Formula & Space group & Case & Functional & Remark & Result \\
\hline
Al4S3Se3 & P2/m & uniaxial strain ∥ [100]: +1.5%, transverse dimensions constant & PBEsol+D3(BJ) & - & electron effective mass 0.29 m_e \\
Na2ScBiSb & P4/nmm & - & DFT (PBEsol) & - & volume 30 Å³/atom \\
FeCoPtNi & Pmmm & - & DFT (PBEsol) & - & formation energy -0.1 eV/atom \\
SnWSe4 & P2/m & - & MACE-MPA-0 (machine-learned potential) & doubtful: it includes the strain energy of another functional's geometry & formation energy -0.2 eV/atom \\
cubic Hf3N4 & - & (111) in-plane biaxial strain of +2% & DFT (PBE) & - & hole mass (harmonic mean over directions) 0.524 m_e; mean in-plane stress, positive in tension 5.629 GPa \\
pyrite-type ZnSe2 & - & uniaxial strain ∥ [110]: -3%, transverse dimensions constant & PBE+D4 & - & calculated smallest direct gap 0.678 eV \\
CuAu-type InGaAs2 & - & [110] axis strained uniaxially by +3% & PBE+D3(BJ) & - & lowest optical phonon at the zone centre (negative if imaginary) 54.83 cm⁻¹ \\
NaYAsBr & P4/mmm & (001) in-plane biaxial strain of -3% & optB88-vdW & doubtful & density of states within about 0.2 eV of the Fermi level 0.030 states/eV per atom \\
Sc2GaAl2N5 & C2/m & - & mBJ & - & electron effective mass 0.59 m_e \\
LaLuTaNbO8 & P2 & +2% biaxial strain in the (010) plane, other dimensions held & MACE-MPA-0 (machine-learned potential) & - & energy relative to the unstrained cell 11.43 meV/atom; mean in-plane stress, positive in tension 6.655 GPa \\
TiNiSi & F-43m & - & SevenNet-0+D3(BJ) (machine-learned potential) & - & bulk modulus 162 GPa \\
Fe2CoPd2Ni & Amm2 & - & EAM (force field) & - & volume 13 Å³/atom \\
EuSrAsI & R3m & under +4.5% shear between [1-100] and [0001] & DFT (PBEsol) & - & mean distance to the nearest neighbour 3.044 Å; shortest distance from Eu to its first shell of neighbours 2.944 Å; longest distance from Eu to its first shell of neighbours 2.974 Å \\
MgHgS2 & P-4m2 & (001) in-plane biaxial strain of -1.2% & HSE06@PBE & - & calculated smallest direct gap 2.124 eV \\
δ-Al3Ni2 & P-3m1 & [0001] axis strained uniaxially by +1.6% & EAM (force field) & - & energy relative to the unstrained cell 1.043 meV/atom; uniaxial stress, positive in tension 1.307 GPa \\
Hg2PbP2 & P-4m2 & - & DFT (PBE) & - & density of states within about 0.2 eV of the Fermi level 0.470 states/eV per atom; shear modulus (Hill average) 14.49 GPa; Young's modulus (Hill average) 40.00 GPa; elastic constant C11 82.31 GPa; elastic constant C12 35.94 GPa; elastic constant C13 44.41 GPa \\
BaYNiO4 & Pnma & - & PBE+U & - & magnetic moment 0.1 μB/atom \\
SnAl6 & C2/m & - & DFT (PBEsol) & - & mean distance from the Sn site to its 12 nearest neighbours 3.038 Å \\
YScAlN3 & Imm2 & - & WC & doubtful & electron effective mass 0.28 m_e \\
PtNiGe & Pmn21 & - & PET-OMat-S (machine-learned potential) & - & formation energy -0.3 eV/atom \\
Li2RhScO4 & P-3m1 & lattice fixed to that of Li2RhAlO4 & AM05 & - & calculated smallest direct gap 1.266 eV \\
L12 PdCu3 & Pm-3m & (001) in-plane biaxial strain of -1% & DFT-LDA & doubtful & mean Fermi velocity 7.077 10⁵ m/s \\
vacancy-ordered double perovskite Cs2TeCl6 & - & [110] axis strained uniaxially by -2.4% & PET-MAD-S 1.6 (machine-learned potential) & - & energy relative to the unstrained cell 1.176 meV/atom; uniaxial stress, positive in tension -0.506 GPa \\
PbSi2 & Cm & lattice fixed to that of SnSi2 & DFT (PBE) & - & density of states within about 0.4 eV of the Fermi level 0.195 states/eV per atom \\
TiVO4 & Cm & - & PET-OMat-S (machine-learned potential) & - & volume 12 Å³/atom \\
Li6SiWO8 & P-42m & - & PET-OMAD-S (machine-learned potential) & without LO-TO splitting & highest zone-center phonon 939 cm-1 \\
PbGe5 & I-4m2 & - & DFT (PBEsol) & - & formation energy 0.1 eV/atom \\
Hf2WMo2C5 & R-3m & (0001) in-plane biaxial strain of -3% & DFT (PBEsol) & - & volume 11 Å³/atom \\
Ti3Hf2C2N3 & I4/mmm & (001) in-plane biaxial strain of +0.8% & optB86b-vdW & - & calculated band gap 0.0 eV \\
Y6InAlN8 & C2/m & - & PET-OMAD-S (machine-learned potential) & - & lowest optical phonon at the zone centre (negative if imaginary) -67.27 cm⁻¹ \\
Ge2S3Se & P3m1 & - & optB88-vdW & doubtful: it includes the strain energy of another functional's geometry & formation energy -0.3 eV/atom \\
Mg3Zn5O8 & P3m1 & under +4.5% shear between [11-20] and [0001] & DFT (PBE) & - & hole mass (harmonic mean over directions) 0.906 m_e \\